Simulation summary

Q: What does revPBE give for tetragonal AuAgO in P4/mmm, #123?
A: The DOS near E_F (about ±0.2 eV) is 0.247 states/eV per atom and the ⟨v_F⟩ is 7.099 10⁵ m/s.

Q: What does GGA-PBEsol give for Ti2HfCN2 in I4mm (+2.4% biaxial strain in the (001) plane, other dimensions held)?
A: The DOS near E_F (about ±0.2 eV) is 0.355 states/eV per atom, the energy difference ΔE with respect to the unstrained lattice is 24.91 meV/atom and the average in-plane stress (tensile positive) is 15.35 GPa.

Task: estimate the revTPSS result for cubic SbTe in Fm3̄m, #225 (lattice parameters set to BiTe values) (remark: doubtful).
Answer: DOS near E_F (about ±0.2 eV) 0.826 states/eV per atom and ⟨v_F⟩ 11.51 10⁵ m/s

Task: estimate the PBE+D3(BJ) result for orthorhombic Cu₃CdS₃Se in Amm2, #38.
Answer: DOS near E_F (about ±0.2 eV) 0.800 states/eV per atom

Task: estimate the GGA-PBEsol result for monoclinic Sn₄CuAu₃ in P2/m, #10 (-2.4% isotropic strain within the (010) plane).
Answer: DOS near E_F (about ±0.2 eV) 0.331 states/eV per atom

Task: estimate the GGA-PBE result for monoclinic ordered Hf₀.₅Ti₀.₅Si in P2₁/m, #11 (-1.6% uniaxial deformation along [100]).
Answer: DOS near E_F (about ±0.2 eV) 0.274 states/eV per atom, energy difference ΔE with respect to the unstrained lattice 3.617 meV/atom and uniaxial stress (+ tensile, − compressive) -4.467 GPa

Task: estimate the r²SCAN result for A15 AuZr₃ (+2% isotropic strain within the (110) plane).
Answer: DOS near E_F (about ±0.2 eV) 0.961 states/eV per atom

Task: estimate the GGA-PBE result for tetragonal Al₂RhCu in P4/mmm, #123 (external pressure of 12 GPa).
Answer: DOS near E_F (about ±0.2 eV) 0.269 states/eV per atom and ⟨v_F⟩ 7.676 10⁵ m/s

Q: What does LDA give for EuSrSe2 in P4/mmm?
A: The DOS near E_F (about ±0.2 eV) is 0.409 states/eV per atom, the ⟨v_F⟩ is 1.277 10⁵ m/s, the spin polarization near the Fermi level is 82.74 % and the max. atomic spin moment m_s is 6.781 μB.

Q: What does GGA-PBEsol give for PtCu6 in R-3m (-1% biaxial strain in the (0001) plane)?
A: The DOS near E_F (about ±0.2 eV) is 0.324 states/eV per atom, the energy difference ΔE with respect to the unstrained lattice is 2.822 meV/atom and the average in-plane stress (tensile positive) is -3.695 GPa.

Q: What does GGA-PBEsol give for beta-Ti3Au in Pm-3n?
A: The DOS near E_F (about ±0.2 eV) is 0.954 states/eV per atom.

Q: What does GGA-PBE give for orthorhombic Al₄NbTi in Amm2, #38?
A: The DOS near E_F (about ±0.2 eV) is 0.426 states/eV per atom.

Task: estimate the r²SCAN+D4 result for RbC8 in P6/mmm (+2% biaxial strain in the (0001) plane).
Answer: DOS near E_F (about ±0.2 eV) 0.220 states/eV per atom

Q: What does vdW-DF-cx give for tetragonal RuWN in P4/nmm, #129 (+2.4% uniaxial deformation along [100])?
A: The DOS near E_F (about ±0.2 eV) is 0.704 states/eV per atom.

Q: What does GGA-PBEsol give for CuZr in Cm (+2.4% biaxial strain in the (100) plane, other dimensions held)?
A: The DOS near E_F (about ±0.2 eV) is 1.026 states/eV per atom, the energy difference ΔE with respect to the unstrained lattice is 15.76 meV/atom and the average in-plane stress (tensile positive) is 6.129 GPa.

Task: estimate the WC result for rhombohedral ordered Ta₀.₅Nb₀.₅B in R3̄m, #166 (lattice parameters set to TaWB₂ values).
Answer: DOS near E_F (about ±0.2 eV) 0.192 states/eV per atom and ⟨v_F⟩ 6.291 10⁵ m/s

Q: What does RPBE give for rhombohedral CrAgSeTe in R3m, #160 (external pressure of 8 GPa)?
A: The DOS near E_F (about ±0.2 eV) is 0.310 states/eV per atom, the ⟨v_F⟩ is 4.117 10⁵ m/s, the spin polarization near the Fermi level is 98.30 % and the max. atomic spin moment m_s is 3.131 μB.

Q: What does r²SCAN give for tetragonal Ga₂ZnTi in P4/mmm, #123?
A: The DOS near E_F (about ±0.2 eV) is 0.271 states/eV per atom and the ⟨v_F⟩ is 7.001 10⁵ m/s.

Q: What does PBE+D4 give for Na3As-type Rb3As in P63/mmc (-2% biaxial strain in the (0001) plane) (remark: doubtful)?
A: The DOS near E_F (about ±0.2 eV) is 0.085 states/eV per atom.

Task: estimate the r²SCAN result for hexagonal nickel nitride in P6₃22, #182.
Answer: DOS near E_F (about ±0.2 eV) 0.529 states/eV per atom

Q: What does PW91 give for orthorhombic Ag₃Co in Pmm2, #25 (uniaxial [100] strain of +3%, laterally clamped)?
A: The DOS near E_F (about ±0.2 eV) is 0.981 states/eV per atom, the spin polarization near the Fermi level is -74.49 % and the max. atomic spin moment m_s is 1.819 μB.

Task: estimate the GGA-PBE result for monoclinic CuCo₂Ru in Cm, #8 (-1.5% isotropic strain within the (100) plane) (remark: doubtful).
Answer: DOS near E_F (about ±0.2 eV) 1.083 states/eV per atom and average in-plane stress (tensile positive) -7.422 GPa

Q: What does r²SCAN give for Cu3Au-type InLa₃ (+1% isotropic strain within the (110) plane)?
A: The DOS near E_F (about ±0.2 eV) is 1.385 states/eV per atom, the energy difference ΔE with respect to the unstrained lattice is 1.454 meV/atom and the average in-plane stress (tensile positive) is 0.704 GPa.

Task: estimate the GGA-PBE result for ZrTaGe2Si2 in C2.
Answer: DOS near E_F (about ±0.2 eV) 0.278 states/eV per atom